Simulation summary

* gaseous Ca(O2CH), name: (formato)calcium: ωB97X-D3(BJ) Hirshfeld charge of the calcium atom 0.45 e, Hirshfeld charge on the formato ligand -0.45 e, Hirshfeld spin population on the Ca atom 0.97, Hirshfeld spin population on the formato ligand 0.03
* gaseous Ca(OH)2⁻, doublet, anion of: dihydroxocalcium: ωB97X-D3(BJ) Hirshfeld charge of the calcium atom -0.02 e, Hirshfeld charge per hydroxo ligand -0.49 e, Hirshfeld spin population on the Ca atom 0.97, Hirshfeld spin density on each hydroxide ligand 0.01
* gaseous CaH, name: calcium monohydride: ωB97X-D3(BJ) Hirshfeld charge of the calcium atom 0.34 e, Hirshfeld charge of the hydrogen atom -0.34 e, Hirshfeld spin population on the Ca atom 0.94, Hirshfeld spin population on the H atom 0.06